Computed values

Task: estimate the r2SCAN result for Pd6Ag3Ge [#11].
Answer: cell volume per atom 16 Å3/atom

Task: estimate the isotropic Eliashberg theory in r2SCAN result for Y2MoRu3 [P63/mmc].
Answer: r2SCAN superconducting transition temperature from isotropic Eliashberg theory 4.3 K